Calculations on ZnC₄N₂H₄I₂ [No. 11] with r2SCAN+rVV10 yield an electron effective mass of 3.50 electron masses.
With r2SCAN+rVV10, we obtain for C₄H₆CdClN₃O₃S [No. 2] an electron effective mass of 3.10 electron masses.